tetragonal Lu2 Ni1 Rh1 [P4/mmm, #123] / DFT (r2SCAN) / ⟨v<sub>F</sub>⟩: 5.806 10⁵ m/s / shear modulus (VRH average): 48.44 GPa / polycrystalline Young's modulus (Hill): 127.6 GPa / C<sub>11</sub>: 181.0 GPa / C<sub>12</sub>: 79.82 GPa / C<sub>13</sub>: 87.09 GPa
cubic Au1 Cu1 [Pm-3m, #221] / DFT-PBEsol (remark: doubtful) / ⟨v<sub>F</sub>⟩: 10.91 10⁵ m/s
CuGaSe2 [P3m1], on the lattice of CuInSe2 / DFT (r2SCAN) (remark: doubtful) / ⟨v<sub>F</sub>⟩: 2.442 10⁵ m/s
cubic Ta2 Ti1 W1 [Fm-3m, #225] / OFR2 (remark: doubtful) / ⟨v<sub>F</sub>⟩: 4.563 10⁵ m/s
PtAg3 [Pm-3m] / WC / ⟨v<sub>F</sub>⟩: 8.277 10⁵ m/s
tetragonal Ag1 Cu2 Ir1 [P4/mmm, #123] / r2SCAN+SOC (remark: doubtful) / ⟨v<sub>F</sub>⟩: 4.315 10⁵ m/s
tetragonal Cd1 Ga2 Zr1 [P4/mmm, #123] / PBEsol+SOC (remark: doubtful) / ⟨v<sub>F</sub>⟩: 7.424 10⁵ m/s
hexagonal SnAs (tin monoarsenide) [P6<sub>3</sub>/mmc, #194] / AM05 (remark: doubtful) / ⟨v<sub>F</sub>⟩: 9.596 10⁵ m/s